Within DFT-PBE, a sheet of HfSeTe (in-plane εxx = εyy = +1.2%) is found to have a nearest-neighbor distance averaged over all atoms of 2.766 Å, a thickness d from the bottommost to the topmost atom of 3.657 Å, a minimum first-shell distance around Hf of 2.695 Å and a longest Hf–X distance (X = first-shell neighbor) of 2.907 Å.
Within rev-vdW-DF2, WMoSeTe3 (P3m1) (at 3 GPa) (remark: without LO-TO splitting) is found to have a highest phonon wavenumber at q = 0 (without LO–TO splitting) of 315 1/cm.